DFT results

crystal; method; remark; layer-resolved formation energy per atom, ML 3, relative to unstrained bulk metal [eV]
pseudomorphic Pb on clean ZrN(100); PBEsol; "the same calculation in r2SCAN+rVV10 missed its lab check on wetting; the program warned about an electronic state; a layer relaxed to another structure in this method"; 0.04